Q: What does r2SCAN+rVV10 give for a free-standing (-111) film of 5 cation layers cut from monoclinic (P21/c) Hf0.5Zr0.5O2 (Hf and Zr in alternate planes, at +1.5% biaxial strain, bare) (remark: not checked against measurements)?
A: The average bond length d_avg of surface O coordinated to 2 metal atoms is 1.98 Å, the mean Bader charge q_B of μ_2-O at the surface is -1.21 e, the average bond length d_avg of surface O coordinated to 3 metal atoms is 2.17 Å, the mean Bader charge q_B of μ_3-O at the surface is -1.34 e, the average bond length d_avg of surface O coordinated to 4 metal atoms is 2.21 Å and the mean Bader charge q_B of μ_4-O at the surface is -1.36 e.